With r²SCAN, we obtain for the 193Ir Mössbauer spectrum of CaIr2Ge2 in P4/nmm an average Mössbauer isomer shift (IS) referenced to iridium metal of 0.22 mm/s.

Calculations on the 193Ir Mössbauer spectrum of La4Ir7Ge6 in Im-3m with r²SCAN yield an average Mössbauer isomer shift (IS) referenced to iridium metal of -0.06 mm/s.

With r²SCAN, we obtain for the 193Ir Mössbauer spectrum of La3Ir2In4 in P-6 an average Mössbauer isomer shift (IS) referenced to iridium metal of 0.99 mm/s.

Calculations on the 193Ir Mössbauer spectrum of ScMgIr in P-62m with r²SCAN yield an average Mössbauer isomer shift (IS) referenced to iridium metal of 2.20 mm/s.

With r²SCAN, we obtain for the 193Ir Mössbauer spectrum of La2Ir3PtAl4 in P-4m2 an average Mössbauer isomer shift (IS) referenced to iridium metal of 1.23 mm/s.

With r²SCAN, we obtain for the 193Ir Mössbauer spectrum of Sr2Ir5Zn12 in R-3m an average Mössbauer isomer shift (IS) referenced to iridium metal of -0.31 mm/s.

Calculations on the 193Ir Mössbauer spectrum of RuIr2Ga3 in Cmmm with r²SCAN yield an average Mössbauer isomer shift (IS) referenced to iridium metal of -1.16 mm/s.

Calculations on the 193Ir Mössbauer spectrum of Ca5Ir19Si12 in P-62m with r²SCAN yield an average Mössbauer isomer shift (IS) referenced to iridium metal of -0.18 mm/s.